| formula | space group | theory | computed band gap E_g [eV] |
|---|---|---|---|
| orthorhombic Hf₂ZrTiO₈ | Cmm2, orthorhombic | DFT-HSE06 | 4.31 |